Within DFT (PBEsol), Fe2Co5PtNi4 [P-1] is found to have an atomic volume of 11.0 Å3/atom.
orthorhombic RbPS3 [Immm] was studied in r2SCAN meta-GGA, where its atomic volume equals 28.3 Å3/atom.